Formula	Space group	Case	Method	Result
Cu	Fm-3m	-	PBE+D3(BJ)	mean density of states in a window of roughly ±0.2 eV centred on EF 0.295 states/eV per atom; average vF 11.04 10⁵ m/s
hexagonal graphite (C)	-	neutral carbon self-interstitial (C_i), 48 atoms/cell	SCC-DFTB+LJ (tight binding)	total spin moment ms of the cell 0.000 μ_B; maximum spin magnetic moment on a single atom 0.000 μ_B